Q: What does hybrid DFT (HSE06) give for Lu3ScS6 (#146)?
A: The calculated least direct gap is 3.44 eV and the calculated band gap with spin-orbit coupling is 3.15 eV.

Task: estimate the hybrid DFT (HSE06) result for In3GaO6 (#148).
Answer: calculated least direct gap 3.08 eV and calculated band gap with spin-orbit coupling 3.00 eV

Q: What does hybrid DFT (HSE06) give for InGeO3 (#162)?
A: The calculated least direct gap is 3.01 eV and the calculated band gap with spin-orbit coupling is 2.72 eV.

Task: estimate the hybrid DFT (HSE06) result for GeSi7 (#215).
Answer: calculated least direct gap 0.96 eV

Task: estimate the hybrid DFT (HSE06) result for NaGaO2 (R-3m).
Answer: calculated least direct gap 5.24 eV and calculated band gap with spin-orbit coupling 5.03 eV

Q: What does hybrid DFT (HSE06) give for ErTiO3Br (#12) (remark: 4f levels left out)?
A: The calculated least direct gap is 4.23 eV and the calculated band gap with spin-orbit coupling is 4.11 eV.

Task: estimate the hybrid DFT (HSE06) result for CdSnAsP (#9).
Answer: calculated least direct gap 0.73 eV and calculated band gap with spin-orbit coupling 0.69 eV

Task: estimate the hybrid DFT (HSE06) result for K2PtAs2 (#63).
Answer: calculated least direct gap 0.96 eV and calculated band gap with spin-orbit coupling 0.96 eV

Task: estimate the DFT (r2SCAN) result for Sr2Sb2O7 (strontium pyroantimonate) (#74).
Answer: calculated least direct gap 2.58 eV

Q: What does hybrid DFT (HSE06) give for Al2Se2S (#44)?
A: The calculated least direct gap is 3.17 eV and the calculated band gap with spin-orbit coupling is 3.17 eV.

Q: What does HSE06+D3 give for SrAu2SnSe4 (#23)?
A: The calculated least direct gap is 1.44 eV, the calculated band gap with spin-orbit coupling is 1.16 eV, the density is 7.19 g/cm³ and the energy above competing phases is 72 meV/atom.

Task: estimate the hybrid DFT (HSE06) result for Ag3Hg2In3Te8 (#81).
Answer: calculated least direct gap 0.65 eV

Task: estimate the hybrid DFT (HSE06) result for Gd2W4O15 (#2).
Answer: calculated least direct gap 4.63 eV

Q: What does hybrid DFT (HSE06) give for MgV2O6 (magnesium metavanadate) (#12)?
A: The calculated least direct gap is 4.46 eV, the density is 3.10 g/cm³ and the energy above competing phases is 22 meV/atom.

Task: estimate the hybrid DFT (HSE06) result for Ca2Nb3O8 (#12).
Answer: calculated least direct gap 1.37 eV and calculated band gap with spin-orbit coupling 1.10 eV

Q: What does hybrid DFT (HSE06) give for YMoN3 (C2/c)?
A: The calculated least direct gap is 3.20 eV and the calculated band gap with spin-orbit coupling is 2.98 eV.

Q: What does HSE06+D3 give for In2SnTe (#122)?
A: The calculated least direct gap is 0.54 eV, the calculated band gap with spin-orbit coupling is 0.32 eV, the density is 5.70 g/cm³ and the energy above competing phases is 60 meV/atom.

Q: What does hybrid DFT (HSE06) give for Sr2ScGaO5 (Ima2)?
A: The calculated least direct gap is 4.48 eV and the calculated band gap with spin-orbit coupling is 4.48 eV.

Task: estimate the hybrid DFT (HSE06) result for Bi2CdTiO6 (R3).
Answer: calculated least direct gap 4.12 eV, calculated band gap with spin-orbit coupling 3.53 eV, density 8.01 g/cm³ and energy above competing phases 37 meV/atom

Q: What does hybrid DFT (HSE06) give for Cu3Mo2O9 (Pnma)?
A: The calculated least direct gap is 3.47 eV and the calculated band gap with spin-orbit coupling is 3.44 eV.

Task: estimate the hybrid DFT (HSE06) result for O3-NaScO2.
Answer: calculated least direct gap 6.58 eV, density 3.55 g/cm³ and energy above competing phases -186 meV/atom

Q: What does hybrid DFT (HSE06) give for K5Na3Ta3Nb5O24 (#1)?
A: The calculated least direct gap is 3.56 eV and the calculated band gap with spin-orbit coupling is 3.54 eV.

Q: What does hybrid DFT (HSE06) give for RbCd(NO2)3 (#146)?
A: The calculated least direct gap is 4.13 eV.

Task: estimate the hybrid DFT (HSE06) result for BiZrO4 (P-1).
Answer: calculated least direct gap 2.11 eV and calculated band gap with spin-orbit coupling 2.11 eV